{"formula": "cubic yttrium sesquioxide", "sg": "No. 206", "case": "aluminum-for-yttrium substitution complexed with a nitrogen-for-oxygen substitution, charge +4, C1 symmetry, local vibrational mode: the 4th highest of 6, mainly a stretch of O-Al", "xc": "r²SCAN", "share of the mode's kinetic energy (on an O 1.75 Å from the defect's Al)": 0.49, "share of the mode's kinetic energy (on an O 1.73 Å from the defect's Al)": 0.23, "share of the mode's kinetic energy (on the defect's Al)": 0.21, "angle of the motion from a ⟨111⟩ direction (for the defect's Al) [degrees]": 15}
{"formula": "wurtzite gallium mononitride", "sg": "No. 186", "case": "germanium-for-gallium substitution complexed with a phosphorus-for-nitrogen substitution, charge +1, Cs symmetry, local vibrational mode: the 3rd highest of 3, in a phonon gap", "xc": "r²SCAN", "share of the mode's kinetic energy (on the defect's P)": 0.75, "share of the mode's kinetic energy (on a Ga 2.22 Å from the defect's P, the higher in share of 2 such)": 0.12, "share of the mode's kinetic energy (on a Ga 2.22 Å from the defect's P, the lower in share of 2 such)": 0.10, "angle of the motion from the c axis (for the defect's P) [degrees]": 85}
{"formula": "alpha-quartz GeO2", "sg": "P3121", "case": "P on Ge's site next to Y on Ge's site, charge 0, C1 symmetry, local vibrational mode: the highest of 9, mainly a stretch of O-P", "xc": "r²SCAN", "share of the mode's kinetic energy (on an O 1.49 Å from the defect's P)": 0.57, "share of the mode's kinetic energy (on the defect's P)": 0.39, "share of the mode's kinetic energy (on an O 1.54 Å from the defect's P)": 0.02, "angle of the motion from the c axis (for the defect's P) [degrees]": 73}
{"formula": "4H-SiC", "sg": "P63mc", "case": "Mg on Si's site next to Si on C's site, 4H polytype, charge +3, Cs symmetry, local vibrational mode: the 4th highest of 4, mostly of atoms other than the defect's Si, in a phonon gap", "xc": "r²SCAN", "share of the mode's kinetic energy (on the defect's Si)": 0.03}